formula & symmetry & case & functional & remark & result \\
\hline
Sc$_{3}$Ga$_{4}$ & Immm & - & r2SCAN & - & mass density 5.26 g/cc; decomposition energy ΔE$_{d}$ (compound minus competing phases) 28 meV atom⁻¹; cohesive energy per atom 3.99 eV atom⁻¹; Fermi-level density of states 0.48 per eV per atom \\
Mn2Fe3Al4 & P-3m1 & - & r2SCAN & - & volume 13 Å3/atom \\
hexagonal Cd(10$\bar{1}$0) contact to monoclinic SrGa$_{4}$O$_{7}$(100) & - & - & r²SCAN+rVV10 with HSE06 band edges & this method failed a lab check: a barrier's change between two metals on one substrate & barrier height Φ$_{Bn}$ 1.28 eV; barrier height Φ$_{Bp}$ 3.09 eV \\
tetragonal XeF$_{2}$(101)/cubic GaN(100) interface, coincidence cell 2 & - & - & r²SCAN+rVV10 with HSE06 band edges & - & VBO (XeF$_{2}$ − GaN) -1.52 eV; CBO (XeF$_{2}$ − GaN) -0.646 eV \\
fcc Au(111)/trigonal Pr$_{2}$O$_{2}$S(0001) interface & - & - & r²SCAN+rVV10 & this method failed a lab check: work of separation & work of separation 0.865 J/m2 \\
GaAsP (P content 50%)/GaAsP (P content 62.5%) interface grown on In$_{0.4375}$Ga$_{0.5625}$P(001) & - & - & HSE06 + spin-orbit coupling & - & CBO (GaAs$_{0.375}$P$_{0.625}$ − GaAs$_{0.5}$P$_{0.5}$) -0.0708 eV; VBO (GaAs$_{0.5}$P$_{0.5}$ − GaAs$_{0.375}$P$_{0.625}$) 0.0199 eV; calculated band gap of GaAs$_{0.5}$P$_{0.5}$ 1.79 eV; calculated band gap of GaAs$_{0.375}$P$_{0.625}$ 1.74 eV \\
tetragonal SnO$_{2}$(110)/tetragonal AlInP$_{2}$(100) [zincblende (110)] interface, coincidence cell 3 & - & - & r²SCAN+rVV10 with HSE06 band edges & - & VBO (SnO$_{2}$ − AlInP$_{2}$) -2.18 eV; CBO (SnO$_{2}$ − AlInP$_{2}$) -1.51 eV \\
Fe$_{2}$VSi & Fm$\bar{3}$m & (331) face & r2SCAN & - & surface formation energy 2.6 J/m2 \\
cubic Nb$_{3}$Sn(110)/rhombohedral RbLuO$_{2}$(10$\bar{1}$4) interface & - & - & r²SCAN+rVV10 & this method failed a lab check: work of separation & work of separation 1.41 J/m2 \\
P63/mmc La(0001) on I41/amd HfSiO4(100), fit 2 & - & - & r²SCAN+rVV10 & - & shortest distance across the interface 2.52 Å; dipole potential step across the interface -0.170 eV \\
4H-CdBr$_{2}$(0001) [4H polytype]/tetragonal Pr$_{2}$O$_{2}$Te(101) interface & - & - & r²SCAN+rVV10 with HSE06 band edges & 4f levels left out & VBO (CdBr$_{2}$ − Pr$_{2}$O$_{2}$Te) -3.96 eV; CBO (CdBr$_{2}$ − Pr$_{2}$O$_{2}$Te) -2.32 eV \\
cubic MgAu(110)/zinc-blende ZnTe(110) interface & - & - & r²SCAN+rVV10 & - & shortest distance across the interface 2.53 Å; dipole potential step across the interface -0.267 eV \\
bcc Na(110)/trigonal ZrTe$_{2}$(0001) interface & - & - & r²SCAN+rVV10 & - & work of separation 1.04 J/m2; shortest distance across the interface 3.00 Å; CPD -2.07 eV \\
tetragonal SnO(001)/tetragonal Li$_{2}$CN$_{2}$(101) interface & - & - & r²SCAN+rVV10 & - & work of separation 0.219 J/m2; shortest distance across the interface 3.12 Å; dipole potential step across the interface 0.141 eV \\
L12 HfIr$_{3}$(100)/rock-salt TmN(100) interface & - & - & r²SCAN+rVV10 & this method failed a lab check: work of separation & work of separation 2.31 J/m2 \\
Cmc21 Al4CO4(110) on Fddd Ag2SO4(001) & - & - & r²SCAN+rVV10 with HSE06 band edges & - & VBO (Al$_{4}$CO$_{4}$ − Ag$_{2}$SO$_{4}$) -0.125 eV; CBO (Al$_{4}$CO$_{4}$ − Ag$_{2}$SO$_{4}$) 1.92 eV \\